DFT results

La8As3P3N (space group No. 166), oxygen atom occupying a phosphorus lattice site (O(P)), substituted fraction x = 1/6 by DFT-HSE06 → mean density of states in a window of roughly ±0.4 eV centred on EF 0.478 states/eV per atom
FeRhCoGa (space group F-43m), Sn substituting for Ga, 1 in 8 by DFT-r2SCAN (remark: doubtful: the average over energy may be far from the value at the Fermi level itself, and can even change the other way) → mean density of states in a window of roughly ±0.4 eV centred on EF 0.252 states/eV per atom, spin polarization P close to the Fermi level 40.72 %